crystal, case, theory, remark, log10 of the forward rate constant in s⁻¹ (200 °C), log10 of the forward rate constant in s⁻¹ (300 °C), log10 of the forward rate constant in s⁻¹ (400 °C), "log10 of the backward rate constant in s⁻¹ (300 °C, per site at unit coverages)"
the reaction Al(acac)I* → Al(acac)* + I* on Al/Ni-terminated NiAl(110), acac: acetylacetonate, harmonic transition-state theory on optB88-vdW//rev-vdW-DF2, the same calculation in rev-vdW-DF2 missed its lab check on barriers; the saddle has no imaginary mode on a rigid slab; an earlier saddle may be higher, 9.2, 9.8, 10.2, 11.5